crystal & symmetry & theory & mean atomic volume [Å3/atom] \\
\hline
W2Ru7Ni & P3m1 & SevenNet-0 (machine-learned potential) & 14.2 \\
Y4CoTe3 & Cmmm & PBEsol & 26.7 \\